crystal; space group; case; functional; result
Pd3As; I-4; -; r²SCAN; average volume per atom 15 Å^3/atom
TiH2Se3; P21; element: Se; r²SCAN; average screening contribution to the Se 3d5/2 shift 0.67 eV